Computed values

PBEsol gives Ta2NbPt intermetallic (P4/mmm) (remark: without LO-TO splitting) a maximum zone-center phonon frequency (no LO-TO splitting) of 222 cm-1.